{"formula": "In₂IrRh", "sg": "#225", "xc": "r2SCAN", "permittivity at 633 nm (ε1)": 0.99, "permittivity at 633 nm (ε2)": 16}
{"formula": "SrLa2In9", "sg": "P4/mmm", "xc": "r2SCAN", "bulk modulus [GPa]": 48}
{"formula": "AlCu₃Pd₁₂", "sg": "#123", "xc": "r2SCAN", "interband ε2 (0.5 eV)": 82, "interband ε2 (0.75 eV)": 47, "interband ε2 (1 eV)": 35, "interband ε2 (1.25 eV)": 27, "interband ε2 (1.5 eV)": 24, "interband ε2 (2 eV)": 17}
{"formula": "BiIn₂", "sg": "#194", "xc": "r2SCAN+rVV10", "states at the Fermi level [per eV per atom]": 0.42}
{"formula": "AuCu₂Zn", "sg": "#25", "xc": "r2SCAN", "plasma frequency [eV]": 8.32, "rms Fermi velocity [×10⁵ m/s]": 11.4, "resistivity times mean free path [×10⁻¹⁶ Ω m²]": 8.30, "lowest plasma frequency [eV]": 8.27, "highest plasma frequency [eV]": 8.38, "resistivity times mean free path along best axis [×10⁻¹⁶ Ω m²]": 7.95}
{"formula": "Mn₃Sc₂Si", "sg": "#194", "xc": "r2SCAN", "log moment slope with log volume": 1.24, "hydrostatic bulk modulus [GPa]": 77.6}
{"formula": "Ni₂Sn₅", "sg": "#15", "xc": "r2SCAN", "width of hyperbolic range [eV]": 0.00, "mean interband ε2 from 800 to 2500 nm": 63}
{"formula": "Cd₂CuO₈V₂", "sg": "#2", "xc": "r2SCAN+U", "electrons per atom (filled shells, Cu 3d)": 9.2, "band centre from the valence band top (filled shells, Cu 3d) [eV]": -3.39, "electrons per atom (filled shells, Cd 4d)": 9.9, "band centre from the valence band top (filled shells, Cd 4d) [eV]": -6.46, "electrons per atom (filled shells, V 3d)": 2.9, "band centre from the valence band top (filled shells, V 3d) [eV]": -3.34}
{"formula": "Cu₂LaNdO₂S₂", "sg": "#99", "xc": "r2SCAN", "formation energy [eV per atom]": -2.23}
{"formula": "Ni₃S₈V₂", "sg": "#55", "xc": "r2SCAN", "electron mass (along c) [m_e]": 0.39, "electron mass (along a) [m_e]": 23, "electron mass (along b) [m_e]": 34}
{"formula": "AsNiO₆V", "sg": "#163", "xc": "r2SCAN+U", "electrons per atom (filled shells, Ni 3d)": 8.2, "band centre from the valence band top (filled shells, Ni 3d) [eV]": -2.51, "electrons per atom (filled shells, V 3d)": 2.8, "band centre from the valence band top (filled shells, V 3d) [eV]": -3.61, "electrons per atom (filled shells, As 4s)": 0.6, "band centre from the valence band top (filled shells, As 4s) [eV]": -9.31}
{"formula": "AgRbTe₄Y₂", "sg": "#63", "xc": "r2SCAN+rVV10", "nearest neighbours (Ag–Te) [Å]": 2.75, "nearest neighbours (Y–Te) [Å]": 3.07, "nearest neighbours (Rb–Te) [Å]": 3.47}
{"formula": "Br₆KPu", "sg": "#148", "xc": "r2SCAN+rVV10 shifted to the HSE06 gap", "refractive index at long wavelengths": 2.12, "electronic permittivity": 4.49, "refractive index at 589 nm": 2.00, "birefringence at long wavelengths": 0.018, "birefringence at 589 nm": 0.435, "onset of direct absorption at 1 per μm [eV]": 1.65}
{"formula": "C₁₂H₈Cl₄N₂", "sg": "#15", "xc": "r2SCAN+rVV10", "electron mass (along b) [m_e]": 4.6, "electron mass (at 16° from the normal to the bc plane) [m_e]": 6.5, "electron mass (at 16° from c) [m_e]": 23}
{"formula": "La₃NZn", "sg": "#127", "xc": "r2SCAN+rVV10", "states at the Fermi level per eV per atom of its element (La 5d)": 1.03, "states at the Fermi level per eV per atom of its element (La 4f)": 0.082, "states at the Fermi level per eV per atom of its element (Zn 3d)": 0.017, "states at the Fermi level per eV per atom of its element (N 2p)": 0.047}
{"formula": "PRuS", "sg": "#14", "xc": "r2SCAN", "mean Bader basin volume (Ru) [Å³]": 13.9, "mean Bader basin volume (P) [Å³]": 15.1, "mean Bader basin volume (S) [Å³]": 16.1}